Calculated properties

| crystal | symmetry | system | theory | remark | result |
|---|---|---|---|---|---|
| amorphous In-Ga oxide (In:Ga = 1:5) | - | O atom (bonded to 3 Ga; 1.77 Å from the defect) at interstitial H (charge -1; as a hydroxyl; nearest metals Ga at 2.4 Å, Ga at 2.5 Å, In at 2.6 Å, Ga at 3.0 Å and Ga at 3.1 Å) | r²SCAN | not checked against measurements; a learned potential made the glass; metals trap two of the electrons, and in HSE06 such forms are almost never as stable as charge +1; without the cell's charged background, about 0.2 eV higher per unit of positive charge; with the core hole its sign may differ | initial-state oxygen 1s core-electron binding energy minus its mean value in the film without defects -0.01 eV; change in the atom's initial-state O 1s binding energy on introducing the defect -0.03 eV |
| thermal ALD of Cu on Cu(111) from [Cu(iPr-amd)]2, then CH3CH2OH | - | doses: 10 Pa for 2 s then 100 Pa for 10 s, with 5 s purges, iPr-amd: N,N'-diisopropylacetamidinate | a mean-field microkinetic model on r²SCAN+rVV10//rev-vdW-DF2 (worse than guessing on published processes) | this model missed its lab check; the precursor already loosens a ligand as it lands; the model has no sink for the precursor's carbon, so any that stays limits growth; unlimited, CVD-like growth from an endless supply of gas, with solid C favoured | net areal density of Cu atoms added per cycle at 300 °C 110000 atoms/nm²; net areal density of Cu atoms added per cycle at 400 °C 200000 atoms/nm² |
| IrCl(CO)3 + CH3OH → IrH(CH3O)Cl(CO)3 (gas phase, oxidative addition) | - | - | PBE0-D3(BJ)//ωB97X-D3(BJ) | the same calculation in ωB97M-V missed its lab check on activation energies | ΔH‡(298 K) relative to separated reactants on the singlet surface 167.5 kJ mol⁻¹ |
| a shorted capacitor of wurtzite Al0.67Sc0.33N (0001) between Si-ended NiSi2(111) electrodes | - | 8 cation planes thick, ordered alloy with zigzag chains of the rarer cation, fluorite-type NiSi2 strained to fit the film, abrupt single-domain model, polarized from bottom to top, with one N vacancy in the outermost layer at the top interface, one per 83 Å², neutral cell | RPBE on r²SCAN+rVV10 geometries | not checked against measurements; includes a slide or shear of the stack | uncorrected vacancy formation energy referenced to N2 at 0 K 3.06 eV |
| beta-Ga2O3 | C2/m | C on O's site next to interstitial Li, charge 0, spin 1/2, on the O site with 4 Ga at a mean 2.01 Å, about C1 symmetry, nucleus: Ga with 5 O at 1.95 to 2.17 Å and 1 C at 2.05 Å, 2.05 Å from the atom with the most spin | r²SCAN on HSE06 geometries | this charge is never the stable one; the isotropic part lacks core polarization; in a test radical the isotropic part was over 25% off the all-electron value | ⁶⁹Ga isotropic hyperfine coupling 60.7 MHz; dipolar hyperfine coupling T(⁶⁹Ga) (A∥ = A_iso + 2T) 10.5 MHz |
| In2O3 in the amorphous phase | - | O atom (neighbours In at 2.06 Å (which has 5 O), In at 2.07 Å (5 O), In at 2.07 Å (6 O); 2.51 Å from the defect) at an O vacancy (charge 0; the missing O was bonded to 4 In; nearest metals In at 1.9 Å, In at 2.0 Å, In at 2.4 Å, In at 2.5 Å and In at 3.6 Å) | r²SCAN with half a core hole | such values missed their lab check; a learned potential made the glass; it may ionize in a larger cell | ΔE_onset (O K-edge XAS, relative to the same atom without the defect) -0.21 eV; O K-edge NEXAFS centroid shift referenced to the same atom without the defect -0.20 eV |
| monoclinic HfO2 | P2_1/c | defect pair of a substitutional Ti impurity at the Hf site and a substitutional Sr impurity at the Hf site, charge -1, spin 1/2, about C1 symmetry, nucleus: Ti with 6 O at 1.84 to 2.17 Å, part of the defect, 2.85 Å from the atom with the most spin | HSE06 | transition-metal guests' couplings missed their lab check; this charge is never the stable one | isotropic hyperfine parameter a for ⁴⁷Ti 2.21 MHz; A_dip(⁴⁷Ti) (A∥ = A_iso + 2A_dip) -0.16 MHz |
| homogeneous gas reaction in which NbHF4 and SiH4 swap ligands to yield NbH2F3 and SiH3F | - | - | transition-state theory with Eckart tunneling on ωB97M-V//ωB97X-D3(BJ) | not checked against measurements | common logarithm of the high-pressure limiting rate coefficient in cm³ molecule⁻¹ s⁻¹ at 100 °C -24.0; common logarithm of the high-pressure limiting rate coefficient in cm³ molecule⁻¹ s⁻¹ at 200 °C -21.7; common logarithm of the high-pressure limiting rate coefficient in cm³ molecule⁻¹ s⁻¹ at 300 °C -20.2; common logarithm of the high-pressure limiting rate coefficient in cm³ molecule⁻¹ s⁻¹ at 400 °C -19.1 |
| reaction HfCp(NH)* + H* → Hf(NH)* + CpH* on Hf/N-terminated HfN(100) | - | - | harmonic transition-state theory on rev-vdW-DF2 | this method missed its lab check on barriers; the saddle is only one stage's, and another may be higher; DFT didn't follow the whole path | log10 k_fwd (s⁻¹ per site, unit coverages) at 200 °C -8.5; log10 k_fwd (s⁻¹ per site, unit coverages) at 300 °C -5.0; log10 k_fwd (s⁻¹ per site, unit coverages) at 400 °C -2.4; log10 of the reverse rate coefficient in s⁻¹ per surface site at 300 °C, for unit coverages of the reacting species 10.5 |
| gaseous TeMePh | - | name: methyl(phenyl)tellurium | CCSD(T)//ωB97X-D3(BJ) | not checked against measurements | ionisation energy (vertical) 7.52 eV; adiabatic ionisation potential (AIP) 7.50 eV |
| antimonselite (Sb2Se3) | - | substitutional K impurity at the Sb site, 4c site, 6-fold coordinated by selenium, average site–Se distance 2.95 Å | r²SCAN+rVV10 with HSE06 band edges | - | zero-phonon energy for electron capture at a centre of charge 0 0.75 eV |
| clean germanium (100) surface with p(2×2) dimer buckling | - | band of the umbrella of CH3 bonded to C (mixed with the wag of CH2 bonded to C and N; 4 modes per cell) at the reacting site after the step Hf(NEtMe)4 → Hf(NEtMe)3* + NEtMe*, simulation cell of 1.3 nm² | r²SCAN+rVV10 | the product may have lower forms | mean harmonic wavenumber weighted by IR intensity 1390 1/cm |
| AlN(10-10) surface with one NH2 bonded to each topmost Al atom and one H to each topmost N atom | - | reaction N-H* + AlH3(NEtMe2) → N-AlH2(NEtMe2)* + H2 (first ligand exchange), simulation cell of area 0.93 nm² | transition-state theory on rev-vdW-DF2//r²SCAN+rVV10 | r2SCAN+rVV10 missed its lab check on barriers; a higher saddle may lie on the way | log10 of the first-order rate constant in s⁻¹ for barrier crossing from the adsorbed state at 100 °C 2.9; log10 of the first-order rate constant in s⁻¹ for barrier crossing from the adsorbed state at 200 °C 5.0; log10 of the first-order rate constant in s⁻¹ for barrier crossing from the adsorbed state at 300 °C 6.4; log10 of the first-order rate constant in s⁻¹ for barrier crossing from the adsorbed state at 400 °C 7.3 |
| amorphous Ga-Zn oxide (Ga:Zn = 1:5) | - | Zn atom (bonded to 4 O at 1.94 to 2.03 Å) (the lower in coupling of 2 such), defect-free, quenched sample 5 | r²SCAN | such values missed their lab check; a learned potential made the glass | C_Q (e²qQ/h) of ⁶⁷Zn 18.3 MHz; asymmetry parameter of the nuclear quadrupole interaction 0.50 |
| Ce_Ga-doped α-Ga2O3 (R-3c) at 3.12% Ga-site occupancy (1.3×10^21 cm^-3) | - | periodic dopants in the neutral charge state, lattice vectors of the r2SCAN-relaxed undoped host, spin-orbit effects omitted | TASK on r²SCAN geometries | not checked against measurements; dopant states pin the Fermi level, so the carrier count is an estimate | Fermi level position above the conduction band edge of the undoped host in the rigid-band approximation (RBA) at the same electron count 0.349 eV; DOS(EF) of the pristine host under equivalent rigid-band electron doping 7.1e+20 per eV per cm³ |
| amorphous mixed oxide of indium, gallium and zinc in the atomic proportions 3:1:1 | - | 12 non-hydroxyl O atoms (those within 4 Å of the defect) at interstitial H (charge +1; as a hydroxyl; nearest metals In at 2.5 Å, Ga at 2.6 Å, Zn at 2.6 Å, In at 2.6 Å and In at 2.7 Å) | r²SCAN | not checked against measurements; a learned potential made the glass; without the cell's charged background, about 0.2 eV higher per unit of positive charge | average initial-state O 1s core-level binding energy shift relative to the same atoms in the defect-free structure 0.18 eV |
| α-quartz SiO2 | P3_221 | substitutional Te impurity at the O site, charge +1, spin 1/2, about C1 symmetry, nucleus: Te with 2 Si at 2.45 to 2.47 Å, part of the defect and with the most spin | r²SCAN on HSE06 geometries | - | local spin population from Voronoi analysis 0.750 electrons |
| o-phase Hf0.5Zr0.5O2(100) on an amorphous SiO2 layer | - | Si atom (bonded to 4 O at 1.58 to 1.70 Å; 1.0 Å from the defect's centre; 1.0 Å into the amorphous SiO2 from the interface) at an O vacancy with added 2 H (charge +2; 0.7 Å into the amorphous SiO2 from the interface) in a stack | r²SCAN ΔSCF on HSE06 geometries | atoms' shifts narrowly missed their lab check; one small model of the interface; the alloy is an ordered stand-in; includes a wider rearrangement of the stack; the frozen core made Si's shifts 12% too large in test molecules | EB − ⟨EB⟩ for Si 2p (average taken inside the amorphous SiO2 without the defect) 0.54 eV |
| amorphous Si3N4 with 4.3 NH2 and 4.3 NH per nm² | - | etch step (*N)SiF3 + HF(g) → *NH + SiF4(g) (HF breaking the last Si-N back bond, with a neighbouring group of the surface as the proton's relay; once the site has reacted with 2 HF), at the Si that starts bonded to F at 1.58, F at 1.58, F at 1.58 and N at 1.67 Å, whose 1.67 Å bond breaks, 1.16 nm² cell | RPBE//r²SCAN+rVV10 | r2SCAN+rVV10 missed its lab check on barriers; a higher saddle may lie on the way; its edge-sharing tetrahedra may be unusually reactive; one patch of a glass that a learned potential made; one site of one small amorphous model; the surface is metastable, as it has a lower form | activation barrier from an intermediate 2.50 eV; TS energy relative to isolated reactants 1.97 eV |
| InGaZnO4 in the amorphous phase | - | O atom (bonded to 2 In and 1 Ga; 3.07 Å from the defect) at an O vacancy with one H 3.4 Å away (charge -1; as H on metal; the missing O was bonded to 3 In and 1 Ga; the metals nearest to the vacant site are Ga at 1.5 Å, Zn at 1.9 Å, Ga at 2.2 Å, Zn at 3.2 Å and Ga at 3.3 Å) | r²SCAN | such values missed their lab check; a learned potential made the glass; metals trap two of the electrons, and in HSE06 such forms are almost never as stable as charge +1 | ¹⁷O quadrupole coupling C_Q (eQV_zz/h) -5.44 MHz; asymmetry parameter of the nuclear quadrupole interaction 0.58 |
| hexagonal Ti3SiC2 | P6_3/mmc | substitutional Mg impurity at the Si site | r²SCAN | not checked against measurements | solution energy of Mg relative to bulk Mg and bulk Si 1.37 eV |
| Ni atom dissolved interstitially in amorphous InGaZnO4 | - | defect charge +2, EF at mid-gap, mean over cells (lowest-energy site in each) | r²SCAN+rVV10 on r²SCAN geometries | not checked against measurements; a learned potential made the glass | solution energy referenced to bulk Ni -1.72 eV; solution energy (atomic Ni reference) -6.56 eV |
| amorphous In-Ga-Zn oxide (In:Ga:Zn = 1:1:2) | - | H on metal at an O vacancy holding one H (charge -1; with two electrons trapped on metals) | r²SCAN | such values missed their lab check, which had only other elements; a learned potential made the glass; most sites may ionize in a larger cell; some sites include a lasting rearrangement of the glass; most sites are probably less stable than at charge +1 | ²H quadrupole coupling e²qQ/h (C_Q), average magnitude over 29 sites 0.062 MHz; unsigned quadrupolar coupling C_Q of the ²H nucleus, lowest value among 29 sites 0.031 MHz; magnitude of the ²H NQCC C_Q, highest of 29 sites 0.098 MHz; standard deviation (1σ) of the magnitude of the ²H quadrupolar coupling constant C_Q over 29 sites 0.018 MHz; mean magnitude of the nuclear quadrupole coupling constant C_Q of ²H over the 8 sites bonded to 1 Ga and 1 Zn 0.076 MHz; mean magnitude of the nuclear quadrupole coupling constant C_Q of ²H over the 5 sites bonded to 1 In and 1 Zn 0.063 MHz |
| amorphous In-Zn oxide (In:Zn = 1:5) | - | O atom (bonded to 2 In and 3 Zn at 2.05 to 2.44 Å), defect-free, quenched sample 5 | r²SCAN | such values missed their lab check; a learned potential made the glass | ¹⁷O quadrupole coupling C_Q (eQV_zz/h) -1.31 MHz; asymmetry parameter of the nuclear quadrupole interaction 0.28 |
| zinc-blende GaSb | F-43m | vanadium (V, which isn't a vacancy) on Ga's site, net spin 2 μB at charge 0 and 3 μB at charge -1 | HISS | - | generalised configuration coordinate offset ΔQ between the 0 and -1 charge states 3.19 amu^½ Å; largest atom displacement on changing charge state, 0/-1 0.19 Å |
| HCOO on CH2CHCH2-precovered Ir(111) (2.9 CH2CHCH2/nm²) | - | A = 1.03 nm² | optB88-vdW//rev-vdW-DF2 | the same calculation in rev-vdW-DF2 missed its lab check on clean surfaces | formation energy referenced to gas-phase H2O, CH4 and H2 1.00 eV; shift in adsorption energy vs. the clean surface (positive if weaker) 0.01 eV |
| bare Ta(110) | - | ordered monolayer of the carboxylic acid C13H23F3O2 (R-COOH → RCOO* + ½ H2, R = 12,12,12-trifluorododecyl), 4.35 molecules per nm², 1 per cell | BEEF-vdW on rev-vdW-DF2 geometries | this kind of calculation missed its lab check; such changes were mostly too negative; a carboxylate has bent over, and binds through its carbon too | work function difference (coated minus uncoated) -0.24 eV |
| interstitial H near the interface of SiO2 on relaxed Si0.25Ge0.75(001) | - | 0.6 Å into the Si0.25Ge0.75 from interface 2, bonded to 2 Si at charge +1, bonded to 1 Si at charge -1, Fermi level at the VBM of Si0.25Ge0.75, against H2 molecules | r²SCAN | one site in one model; not checked against measurements | E^f (q = +1) 1.04 eV |
| free-standing (101) slab of tetragonal (P42/nmc) Hf0.5Zr0.5O2 with 6 cation layers | - | indexed on a 3.6 × 3.6 × 5.2 Å cell, Hf and Zr in alternate planes, with 2 H2O taken up on each face, doped with 1 Ge for Hf per 45 Å² cell, dopants in the middle layers | r²SCAN+rVV10 | not checked against measurements; sensitive to the arrangement of H | dopant-induced mean bond-vector change of cation layer 1 (layers counted from the face with the higher vacuum level prior to doping) 0.06 Å; dopant-induced mean bond-vector change of cation layer 2 (layers counted from the face with the higher vacuum level prior to doping) 0.15 Å; dopant-induced mean bond-vector change of cation layer 3 (layers counted from the face with the higher vacuum level prior to doping) 0.23 Å; dopant-induced mean bond-vector change of cation layer 4 (layers counted from the face with the higher vacuum level prior to doping) 0.14 Å; dopant-induced mean bond-vector change of cation layer 5 (layers counted from the face with the higher vacuum level prior to doping) 0.06 Å; dopant-induced mean bond-vector change of cation layer 6 (layers counted from the face with the higher vacuum level prior to doping) 0.07 Å |
| fluorine interstitial defect in amorphous In-Ga-Zn oxide of metal composition In:Ga:Zn = 1:4:1 | - | - | HSE06 (relaxed in HSE06) | a learned potential made the glass; not checked against measurements; a lower hop is often missed; one hop doesn't show how mobile it is | standard deviation over sites of the lowest single-hop barrier for F migration, charge -1 0.45 eV |
| homogeneous gas-phase protolytic reaction between SiCl2I2 and HI producing SiClI3 and HCl | - | - | ωB97M-V//ωB97X-D3(BJ) | - | transmission coefficient κ (Eckart tunneling, highest TS, 100 °C) 1.1; transmission coefficient κ (Eckart tunneling, highest TS, 200 °C) 1.1; transmission coefficient κ (Eckart tunneling, highest TS, 300 °C) 1; transmission coefficient κ (Eckart tunneling, highest TS, 400 °C) 1 |
| Si on Al's site near the interface of amorphous Al2O3 on amorphous SiO2 | - | 4.9 Å into the amorphous Al2O3 from interface 2, at a site bonded to 5 O | r²SCAN | one site in one model; includes a wider rearrangement of the stack; not converged with the cell's size; the same calculation in HSE06 missed its lab check | effective electron correlation energy, U_eff, of the defect in charge state 0 -0.61 eV |